Simulation summary

V₂Mn₂CsO₇Cl (Pma2, #28), (010) slab, half a plane of Mn₂Cl₂ termination above Cs
functional: r2SCAN+U
surface energy: 0.5 J/m²